Simulation summary

Within PBEsol ΔSCF on r²SCAN+rVV10 geometries, a Cl atom (bonded to Ir of the surface) of reacted NbCl5 (split into Cl4Nb (on Ir and O) and Cl (on Ir)) on (2×2) phase of fcc-site O on Ir(111) at 1/4 ML coverage (surface coverage 0.98 nm⁻²) (remark: not checked against measurements; other products may be lower) is found to have a ΔEB(Cl 2p3/2) + Φ(adsorbate-free surface), relative to the average over 5 Cl bonded to Nb in gaseous NbCl5 of -3.14 eV. A Cl atom (in Cl2Nb; bonded to Nb; one of 2 alike) of reacted NbCl5 (split into Cl2Nb (on Si) and 3 × Cl (on Si)) on clean Si(100)-p(2×2) with buckled dimers (surface coverage 0.85 nm⁻²) was studied in PBEsol ΔSCF on r²SCAN+rVV10 geometries (remark: not checked against measurements; other products may be lower; less sure, as electrons probably drifted into a level that the hole pulls down), where its core-level Cl 2p3/2 binding-energy shift relative to Cl bonded to Nb in gaseous NbCl5, a mean over 5 such atoms equals -2.06 eV. Within HSE06 ΔSCF on r²SCAN+rVV10 geometries, a Cl atom (bonded to Al; accepting an H bond from O) of intact adsorbed AlMeCl2 on amorphous HfO2 with 6.7 OH per nm² (coverage 0.84 per nm²) (remark: not checked against measurements; one small patch, and a learned potential made the glass; partly dissociated, with a bond stretched by over 18%) is found to have a core-level Cl 2p3/2 binding-energy shift (relative to Cl bonded to Al in gaseous AlMeCl2) of -2.89 eV. A Cl atom (in Cl2Zr; bonded to Zr; one of 2 alike) of the adsorbed product of the step O-H* + O-ZrCl3* → (O)2ZrCl2* + HCl (earlier: ZrCl4 binds at O-H and loses Cl as HCl) on hydroxylated (0001) surface of α-Al2O3 with a bridging OH density of 15.3 nm⁻² (surface coverage 0.73 nm⁻²) was studied in HSE06 ΔSCF on r²SCAN+rVV10 geometries (remark: not checked against measurements; the product may have lower forms), where its Cl 2p3/2 binding energy minus that of Cl bonded to Zr in gaseous ZrCl4 equals -3.43 eV. Within r²SCAN ΔSCF on r²SCAN+rVV10 geometries, a Cl atom (in CH3AlCl; bonded to Al) of reacted AlMe2Cl (split into CH3AlCl2 (with Cl from the slab, on Cl) and CH3 (on Si)) on Si0.5Ge0.5(100)-(2×1):Cl with one Cl per dimer atom (surface coverage 0.82 nm⁻²) (remark: not checked against measurements; one random arrangement of the alloy; other products may be lower) is found to have a Cl 2p3/2 CLS relative to Cl bonded to Al in gas-phase dimethylaluminium chloride of -1.13 eV, an initial-state part of the Cl 2p3/2 shift (relative to Cl bonded to Al in gaseous AlMe2Cl) of 0.21 eV and a final-state (screening) part of the Cl 2p3/2 shift (relative to Cl bonded to Al in gaseous AlMe2Cl) of -1.34 eV. Within r²SCAN ΔSCF on r²SCAN+rVV10 geometries, a Cl atom (bonded to Al; accepting an H bond from O; one of 3 alike) of intact adsorbed AlCl3 on hydroxylated anatase TiO2(001) slab with 4.7 terminally bound OH per nm² of surface (surface coverage 0.78 nm⁻²) (remark: not checked against measurements; the real surface's full reconstruction is left out) is found to have a Cl 2p3/2 binding energy minus that of Cl bonded to Al in gaseous AlCl3 of -2.06 eV, an initial-state component of the Cl 2p3/2 binding energy shift with respect to Cl bound to Al in gaseous AlCl3 of -0.86 eV and a final-state contribution to the Cl 2p3/2 core-level shift relative to Cl bonded to Al in gas-phase AlCl3 of -1.20 eV. A Cl atom (bonded to W; one of 2 alike) of intact adsorbed WO2Cl2 on α-cristobalite SiO2(101) slab with single (Q3) silanols at a coverage of 4.9 nm⁻² (surface coverage 0.61 nm⁻²) was studied in PBEsol ΔSCF on r²SCAN+rVV10 geometries (remark: not checked against measurements), where its Cl 2p3/2 binding energy minus that of Cl bonded to W in gaseous WO2Cl2 equals -1.23 eV. A Cl atom (in Cl5Si2; bonded to Si; one of 5 alike) of the adsorbed product of the step O-H* + Si2Cl6 → O-Si(SiCl3)Cl2* + HCl (SiCl3 = trichlorosilyl) on wurtzite ZnO(10-10) hydroxylated to 3.0 terminal and 3.0 bridging OH plus 3.0 adsorbed H2O per nm² (surface coverage 0.75 nm⁻²) was studied in PBEsol ΔSCF on r²SCAN+rVV10 geometries (remark: not checked against measurements; the product may have lower forms), where its Cl 2p3/2 binding energy minus that of Cl bonded to Si in gaseous Si2Cl6 equals -1.57 eV.